With HSE06 hybrid DFT, we obtain for PdWV (P4/nmm, no. 129) (remark: doubtful: the cell and its end members may not have kept one structure) a V$_{2}$Pd–W$_{2}$Pd mixing energy (P4/nmm endmembers as reference) of 41.27 meV atom⁻¹.